Computed values

Within DD-RSH-CAM, Ir on Al's site in GaAlSb2 [P-4m2] (an ordered alloy) (remark: a lower state may be missing) is found to have a highest stable charge of 1 e. Si on As's site in luzonite Ga3AlAs4 [P-43m] (an ordered alloy) was studied in r2SCAN with HSE06 band edges (remark: this method missed its lab check), where its highest stable charge equals 0.00 e and its lowest stable charge equals -1 e. Within hybrid DFT (HSE06), a Ti substitutional on Al in MgAl2O4 spinel [Fd-3m] (remark: this method missed its lab check) is found to have a highest stable charge of 1 e and a lowest stable charge of -1 e.